Simulation summary

| Compound | Theory | Remark | Result |
|---|---|---|---|
| pseudomorphic copper on gold (100) | PBEsol | the same calculation in r2SCAN+rVV10 missed its lab check on wetting | energy per atom to add ML 1, referenced to strain-free bulk metal (negative if wetting) 0.31 eV; differential formation energy per atom of monolayer 2 (reference: unstrained bulk metal) 0.08 eV; differential formation energy per atom of monolayer 3 (reference: unstrained bulk metal) 0.05 eV; excess surface energy of the monolayer-covered substrate over the bare substrate, bulk-metal reference 0.61 J m-2; per-atom atomization energy of the first adsorbed monolayer, to free atoms and the bare substrate 3.76 eV; first-monolayer subsurface energy relative to the surface overlayer, per atom (negative if burial is favoured) -0.51 eV |
| pseudomorphic nickel on a bare TaC (100) surface | PBEsol | the same calculation in r2SCAN+rVV10 missed its lab check on wetting | energy per atom to add ML 1, referenced to strain-free bulk metal (negative if wetting) 0.70 eV; differential formation energy per atom of monolayer 2 (reference: unstrained bulk metal) 0.12 eV; differential formation energy per atom of monolayer 3 (reference: unstrained bulk metal) 0.19 eV; excess surface energy of the monolayer-covered substrate over the bare substrate, bulk-metal reference 1.13 J m-2; per-atom atomization energy of the first adsorbed monolayer, to free atoms and the bare substrate 4.76 eV |